Calculated properties

| Crystal | Symmetry | Case | Functional | Remark | Result |
|---|---|---|---|---|---|
| interstitial H in amorphous In-Ga-Zn oxide (In:Ga:Zn = 2:1:1) | - | 171-atom sample no. 7, Fermi level at the conduction band minimum, against ½H2 | r2SCAN meta-GGA | a learned potential made the glass; the activation energy is too high, to judge by measurements | sum of the lowest formation energy and the long-range migration barrier, charge +1 -0.21 eV |
| orthorhombic Sb<sub>2</sub>S<sub>3</sub> | - | point defect La<sub>Sb</sub>, 4c Wyckoff site, 6 S neighbors at an average of 2.84 Å, chemical potentials referenced to the elemental phases (Δμ<sub>i</sub> = 0) | r2SCAN+rVV10 with HSE06 band edges | a lower state may be missing; not checked against measurements | formation energy with the Fermi level at midgap -5.33 eV; stable charge state q at midgap E<sub>F</sub> 0.00 e |
| the reaction Ta(N(CH3)2)5(g) + (CH3)3CNH2(g) → TaN(s) + CH3C(CH2)CH3(g) + 5/2 C2H2(g) + 5 HCN(g) + 23/2 H2(g) | - | - | optB88-vdW//rev-vdW-DF2 | this method missed its lab check, putting depositions too far uphill | electronic energy of reaction 17.30 eV; reaction free energy ΔG(T = 200 °C, p<sub>i</sub> = 1 bar for each gas) 2.20 eV; reaction free energy ΔG(T = 300 °C, p<sub>i</sub> = 1 bar for each gas) -0.31 eV; reaction free energy ΔG(T = 400 °C, p<sub>i</sub> = 1 bar for each gas) -2.84 eV |
| 4H-SiC | P6<sub>3</sub>mc, No. 186 | nearest-neighbor F<sub>i</sub>–Sc<sub>Si</sub> pair, 4H polytype, charge -1, spin 1/2, on the quasi-cubic site of Si, about C1 symmetry, nucleus: Sc with 1 F at 2.11 Å and 4 C at 2.11 to 2.26 Å, part of the defect, 2.26 Å from the atom with the most spin | PBEsol on HSE06 geometries | transition-metal guests' couplings missed their lab check; this charge is never the stable one | ⁴⁵Sc isotropic hfc constant 2.36 MHz; anisotropic hyperfine constant b of ⁴⁵Sc (A∥ = a + 2b) 26.1 MHz |
| GaAlSb<sub>2</sub> | P-4m2, No. 115 | point defect Ti<sub>Ga</sub>, ordered phase of the alloy | DD-RSH-CAM | - | distance between Ti and its nearest neighbor Sb in the 0 charge state 2.72 angstrom; Ti displacement from the ideal lattice site, charge state 0 0.04 angstrom; distance between Ti and its nearest neighbor Sb in the -1 charge state 2.76 angstrom; Ti displacement from the ideal lattice site, charge state -1 0.01 angstrom |
| non-crystalline In-Ga oxide of metal composition In:Ga = 1:2 | - | O atom (bonded to 1 In and 2 Ga; 2.70 Å from the defect) at interstitial H (charge -1; as H on metal; nearest metals In at 1.8 Å, Ga at 2.3 Å, Ga at 2.5 Å, In at 3.0 Å and In at 3.1 Å) | r2SCAN meta-GGA | such values missed their lab check; a learned potential made the glass; usually not the lowest form at this charge | ¹⁷O quadrupole coupling constant (C_Q) 5.59 MHz; quadrupole asymmetry parameter η 0.40 |
| am-Ga<sub>2</sub>O<sub>3</sub> | - | O atom (bonded to 3 Ga; 2.86 Å from the defect) at an O vacancy (charge 0; the missing O was bonded to 3 Ga; nearest metals Ga at 1.4 Å, Ga at 1.5 Å, Ga at 2.8 Å, Ga at 3.2 Å and Ga at 3.3 Å) | HSE06 on r2SCAN geometries | such values missed their lab check; a learned potential made the glass | ¹⁷O quadrupole coupling constant (C_Q) 5.01 MHz |
| amorphous Ga-Zn oxide (Ga:Zn = 1:2) | - | O atom (bonded to 2 Ga and 1 Zn at 1.88 to 1.94 Å), defect-free, quenched sample 4 | r2SCAN with semicore states | such values missed their lab check; a learned potential made the glass | ¹⁷O quadrupole coupling constant (C_Q) 5.36 MHz |
| OH-terminated amorphous InGaZnO<sub>4</sub> (6.9 OH nm⁻²) | - | band of the bend of OH bonded to Ga and In (mixed with the Si-O stretch of O bonded to Ga and Si; the higher in wavenumber of 2 such; one mode per cell) at the reacting site after the step O-SiH2(NHtBu)* + H2O → O-SiH2(OH)* + tBuNH2 (earlier: SiH2(NHtBu)2 binds at O-H and loses NHtBu as tBuNH2), 1.2 nm² per periodic cell | DFT (PBEsol) | such values missed their lab check in r2SCAN+rVV10; one small patch, and a learned potential made the glass; the product may have lower forms | band position (harmonic approximation) 955 1/cm |
| ZnSe | - | point defect Pb<sub>Zn</sub>, defect charge of +2 | r2SCAN meta-GGA | such values missed their lab check, which had only other elements | initial-state E<sub>B</sub>(defective) − E<sub>B</sub>(pristine) for Se 3d, averaged over 4 atoms 2.7 Å from the defect center 1.40 eV; initial-state E<sub>B</sub>(defective) − E<sub>B</sub>(pristine) for Zn 2p, averaged over 11 atoms 4.1 Å from the defect center 0.75 eV |
| formation of CH<sub>3</sub>Si(CH<sub>3</sub>)<sub>2</sub>GeH<sub>3</sub> from SiH(CH<sub>3</sub>)<sub>3</sub> and GeH<sub>2</sub> via gas-phase insertion | - | - | ωB97M-V//ωB97X-D3(BJ) | - | transmission coefficient κ (Eckart tunneling, highest TS, 100 °C) 1; transmission coefficient κ (Eckart tunneling, highest TS, 200 °C) 1; transmission coefficient κ (Eckart tunneling, highest TS, 300 °C) 1; transmission coefficient κ (Eckart tunneling, highest TS, 400 °C) 1 |
| uncovered (0001) face of cobalt | - | surface Co atom (bonded to 9 Co, and to 2 C of the adsorbate; 0.2 Å above the adsorbate-free surface's top heavy atom) beside the adsorbed product of the step ZnEt2 → ZnEt* + Et*, coverage = 1.19/nm2 | RPBE ΔSCF on r2SCAN+rVV10 geometries | its lab check passed, but had no case like this; its calibration, in a metal, may not carry over; the product may have lower forms; about the mean of a spin-split line | Co 2p3/2 core-level binding energy relative to E<sub>F</sub> (calibrated against one experimental peak) 778.18 eV |
| clean (-111)-oriented monoclinic ZrO<sub>2</sub> surface | - | surface O atom (bonded to 2 Zr, and to Zn of the adsorbate; level with the adsorbate-free surface's top heavy atom) beside intact adsorbed ZnEt2, coverage = 0.75/nm2 | r2SCAN ΔSCF on r2SCAN+rVV10 geometries | its lab check passed, but had no case like this | O 1s binding energy (referenced to the vacuum level of the adsorbate-free surface, calibrated to one measured line) 534.43 eV; O 1s binding energy shift relative to the substrate peak -0.72 eV; initial-state contribution to the substrate-referenced oxygen 1s binding-energy shift -0.77 eV; O 1s final-state shift vs. the substrate line 0.05 eV |
| zinc-blende GaAs | F-43m | Be on Ga's site next to a vacancy of Ga, charge -1, Cs symmetry, local vibrational mode: the 2nd highest of 3 | r2SCAN meta-GGA | the ground state's spin is unsure; a nearby empty level may soften the modes too much | harmonic wavenumber ν̃ 466 1/cm; harmonic wavenumber for a supercell of 64 lattice sites with single-k-point sampling 470 1/cm |
| A-La<sub>2</sub>O<sub>3</sub> | - | nearest-neighbor Sr<sub>La</sub>–Si<sub>La</sub> pair, charge +1, spin 1/2, about C1 symmetry, nucleus: Sr with 6 O at 2.40 to 2.78 Å, part of the defect, 5.51 Å from the atom with the most spin | HSE06 hybrid DFT | a lower, rearranged state exists; the isotropic part lacks core polarization | a<sub>iso</sub>(⁸⁷Sr) 0.09 MHz; ⁸⁷Sr anisotropic hyperfine coupling b (A∥ = a + 2b) -0.04 MHz |
| gaseous FNO | - | name: nitrosyl fluoride | binary-encounter-Bethe (BEB) theory on G0W0 levels//ωB97X-D3(BJ) | not checked against measurements | total electron-impact ionization cross section at 200 eV 3.80 Å²; total electron-impact ionization cross section at 500 eV 2.49 Å²; total electron-impact ionization cross section at 1000 eV 1.58 Å² |
| polar orthorhombic (Pca21) HfO2 with Y on 6.25% of the cation sites and compensating vacancies on 1.56% of the O sites | - | clamped to the polar phase's (111) plane at +2% biaxial strain, in its own lowest orientation, one quasi-random Hf30Y2O63 cell | HSE06 on r2SCAN+rVV10 geometries | not checked against measurements | calculated E<sub>gap</sub> (counting any defect levels) 5.03 eV |
| HfZrO4 | Pc | C on O's site next to La on Hf's site, polar orthorhombic phase, Hf and Zr in alternate (001) planes, charge 0, spin 1/2, on the O site with 2 Hf and 2 Zr at a mean 2.19 Å, about C1 symmetry, nucleus: O with 2 Hf at 2.02 to 2.23 Å and 1 Zr at 2.14 Å, 2.83 Å from the atom with the most spin | r2SCAN on HSE06 geometries | this charge is never the stable one; in a test radical the isotropic part was over 25% off the all-electron value | ¹⁷O A<sub>iso</sub> -8.83 MHz; anisotropic part b of the ¹⁷O hyperfine interaction (A∥ = a<sub>iso</sub> + 2b) -3.83 MHz |
| a single Ir adatom at an A step (with a square microfacet) of Ag(111) | - | - | transition-state theory on RPBE with r2SCAN+rVV10's prefactor | the same calculation in r2SCAN+rVV10 missed its lab check on barriers; the adatom is metastable, as it's lower once it enters or rearranges the surface | rate constant k(25 °C) per path for hops along the step's lower edge 110 s⁻¹; rate constant k(100 °C) per path for hops along the step's lower edge 14000 s⁻¹; rate constant k(250 °C) per path for hops along the step's lower edge 3.4e+06 s⁻¹; rate constant k(400 °C) per path for hops along the step's lower edge 7.1e+07 s⁻¹ |
| NiAl | Pm-3m, No. 221 | relaxed (110)[001] shear, constant hydrostatic P = 4 GPa, stress and strain measured from the pressurized state | RPBE | not checked against measurements; in r2SCAN an instability sets in before the peak | theoretical strength in shear τ<sub>th</sub> (first local maximum of the Cauchy stress) 16.3 GPa; engineering shear strain at peak shear stress 24.5 % |
| fluorine-passivated α-Al<sub>2</sub>O<sub>3</sub>(0001) with 15.3 fluorine atoms per nm² | - | ligand transfer F* + SiH2Cl2 → Cl* + SiH2FCl, which hands Cl to a top Al atom (originally bonded to 3 O and 3 F), 1.37 nm² slab cell | r2SCAN+rVV10 | a surface atom is also pulled from its site; the product has a lower form | ΔZPE of reaction (separated reactants → separated products) -0.02 eV |
| solid Fe(C11H16BO2)(C5H5) (C11H16BO2 has SMILES CC1(C)OB([c-]2cccc2)OC1(C)C) | - | crystal of discrete molecules packed in P21/c, 4 f.u. in the primitive cell | r2SCAN-D4//rev-vdW-DF2 | the same calculation in rev-vdW-DF2 missed its lab check on differences between like compounds | electronic energy change on sublimation (no vibrational terms) 109.5 kJ/mol; ΔH<sub>sub</sub>(298 K) estimated as ΔE<sub>static</sub> − 2RT 104.5 kJ/mol; D4 dispersion contribution to the static sublimation energy 70.9 kJ/mol |
| (001)-oriented monoclinic HfO<sub>2</sub> after surface hydroxylation (7.6 × 10¹⁴ OH/cm² in bridging sites) | - | surface O atom (bonded to H and 2 Hf, and to Mg of the adsorbate; 0.2 Å above the adsorbate-free surface's top heavy atom) beside the adsorbed product of the step O-H* + MgCp2 → O-Mg(C5H5)* + CpH, coverage = 0.95/nm2 | HSE06 ΔSCF on r2SCAN+rVV10 geometries | its lab check passed, but had no case like this; the product may have lower forms | O 1s binding energy (referenced to the vacuum level of the adsorbate-free surface, calibrated to one measured line) 537.01 eV; O 1s binding energy shift relative to the substrate peak 1.70 eV |
| silicon-rich amorphous SiN:H containing 13 at.% hydrogen (modeled as Si<sub>52</sub>N<sub>56</sub>H<sub>16</sub>) | - | reaction Si-H + NH3 → Si-NH2 + H2 of one molecule with one Si-H bond, one 1.49 Å bond chosen as representative, whose attacked Si has 1 H, 2 N and 1 Si neighbours and whose leaving H has 1 Si | rev-vdW-DF2 on r2SCAN+rVV10 geometries | the same calculation in r2SCAN+rVV10 missed its lab check on reaction energies; the glass is a bond-switching model | E(reacted glass) + E(gas-phase by-product) − E(pristine glass) − E(gas-phase reactant) -0.49 eV |
| Si(110) surface with each topmost Si atom bonded to one H atom | - | etch step (*Si)(*SiH)2Si• + CF3I(g) → (*Si)(*SiH)2SiI + CF3(g) (the dangling bond taking I from CF3I), A<sub>cell</sub> = 1.25 nm² | HSE06-D3(BJ)//r2SCAN+rVV10 | its k-points omit Γ, so the gap may be too wide | calculated gap between the highest occupied and lowest unoccupied levels of the thin slab before reaction, including surface states 1.57 eV; HOMO level of the slab before the etch step (E<sub>vac</sub> = 0) -5.28 eV; E<sub>LUMO</sub> − E<sub>vac</sub> of the slab before reaction -3.71 eV; calculated thin-slab band gap including surface states after the reaction step and removal of any gaseous product 2.50 eV; E<sub>HOMO</sub> − E<sub>vac</sub> of the slab (after the step, any gaseous product desorbed) -5.71 eV; vacuum-referenced energy of the slab's lowest unoccupied state after reaction and desorption of any volatile product -3.21 eV |
| activated complex in the gas-phase protolytic reaction between Pt(CH<sub>3</sub>)(NH<sub>2</sub>)(CO)<sub>2</sub> and NH<sub>3</sub> that yields Pt(NH<sub>2</sub>)<sub>2</sub>(CO)<sub>2</sub> and CH<sub>4</sub> | - | singlet PES | ωB97X-D3(BJ) | - | forming H–C bond length 1.57 angstrom; H–C Mayer bond order (forming bond) 0.43 |
| SiHN(CH<sub>3</sub>)<sub>2</sub>* dissociation to SiN(CH<sub>3</sub>)<sub>2</sub>* + H* on the Ti<sub>5</sub>Si<sub>3</sub>(0001) surface exposing both Si and Ti | - | - | r2SCAN+rVV10//rev-vdW-DF2 | not checked against measurements; run without spin, with rev-vdW-DF2's change with spin added; the program warned about an electronic state | reaction energy relative to isolated adsorbed species, without coadsorbate interactions -0.64 eV |
| α-quartz SiO<sub>2</sub> | P3<sub>2</sub>21, No. 154 | nearest-neighbor N<sub>O</sub>–Ge<sub>Si</sub> pair, lowest-energy configuration for each charge state | DD-r2SCAN | the supercell may bias an open shell's anisotropy; not checked against measurements | minimum eigenvalue of the elastic dipole tensor P(q = +1), electron chemical potential at the VBM (positive for a defect that expands the host) -1.0 eV; intermediate principal value of the elastic dipole tensor (positive = expansive) for charge state +1, Fermi level at the VBM 1.7 eV; maximum principal elastic dipole, charge +1, E<sub>F</sub> − E<sub>VBM</sub> = 0 (positive for expansion) 2.5 eV |
| the gas-phase ligand exchange SiBr4 + SiH(CH3)3 → SiHBr3 + SiBr(CH3)3 | - | - | transition-state theory with Eckart tunneling on ωB97M-V//ωB97X-D3(BJ) | not checked against measurements | common logarithm of the high-pressure limiting rate coefficient in cm³ molecule⁻¹ s⁻¹ at 100 °C -37.0; common logarithm of the high-pressure limiting rate coefficient in cm³ molecule⁻¹ s⁻¹ at 200 °C -32.2; common logarithm of the high-pressure limiting rate coefficient in cm³ molecule⁻¹ s⁻¹ at 300 °C -29.1; common logarithm of the high-pressure limiting rate coefficient in cm³ molecule⁻¹ s⁻¹ at 400 °C -26.9 |
| ceria (CeO<sub>2</sub>) | Fm-3m, No. 225 | point defect Ni<sub>i</sub> | DD-RSH-CAM | this charge state isn't settled | distance between Ni and its nearest neighbor O in the +6 charge state 2.00 angstrom; distance between Ni and its nearest neighbor O in the +5 charge state 1.90 angstrom; distance between Ni and its nearest neighbor O in the +2 charge state 2.15 angstrom; distance between Ni and its nearest neighbor O in the 0 charge state 2.02 angstrom |
| (-111) surface of HfF<sub>4</sub> | - | reaction Hf* + 4 F* + 3 CH3OH(g) → Hf vacancy + HfF(OCH3)3(g) + 3 HF(g) at a top Hf atom (originally bonded to 6 F), 1.78 nm² slab cell | ωB97M-V//r2SCAN+rVV10 | r2SCAN+rVV10 missed its lab check on which materials etch | ΔE<sub>rxn</sub> per atom removed (overall reaction) 4.18 eV |
| Aurivillius-phase SrBi<sub>2</sub>Ta<sub>2</sub>O<sub>9</sub> | Cmc2<sub>1</sub>, No. 36 | point defect Sn<sub>Ta</sub>, dopant-favourable growth limit, (Δμ_Sn, Δμ_Ta) = (-3.58, -8.93) eV with respect to the elements | r2SCAN with HSE06 band edges | not checked against measurements | formation energy at the VBM for charge state +1 0.84 eV; formation energy at the VBM for charge state -1 2.20 eV; formation energy with the Fermi level at midgap 0.32 eV |